{"formula": "HfCp2Cl2 adsorbed on α-cristobalite SiO2(101) with 2.4 OSiMe3 and 2.4 OH per nm²", "case": "associative (non-dissociative) adsorption at 0.61 nm⁻²", "xc": "r2SCAN+rVV10", "remark": "not checked against measurements; distant slab atoms move, so it may depend on the cell's size; one of several forms of this termination", "adsorption energy (negative if bound) [eV]": -0.59}